Computed values

unpassivated Si(111) surface in the 2×2 adatom–rest-atom structure, surface Si atom (bonded to 3 Si, and to O of the adsorbate; 0.2 Å above the adsorbate-free surface's top heavy atom) beside reacted acetic acid (inserted into a surface Si-Si bond), adsorbed at an areal density of 0.65/nm²; PBEsol ΔSCF on r²SCAN+rVV10 geometries (remark: the real surface's full reconstruction is left out; other products may be lower); core-level Si 2p3/2 binding energy (from the vacuum level of the adsorbate-free surface, calibrated to one measured line) 105.27 eV; core-level Si 2p3/2 binding-energy shift (relative to the substrate's own line) 1.04 eV